Computed values

At the r²SCAN+U+rVV10 level, LiCo2O4 (C2/c) shows an atomic volume of 8.9 Å³ per atom. At the r2SCAN level, rhombohedral cobalt chromium oxide Co2Cr3O8 (R-3m) shows a magnetic moment of 0.00 Bohr magnetons per atom. According to r2SCAN, orthorhombic lithium iron arsenide (LiFeAs) (Pnma) has a calculated energy gap of 0.00 eV. According to PBE, Rb2Gd3AsS4 (P63/mmc) has an atomic volume of 28.1 Å³ per atom.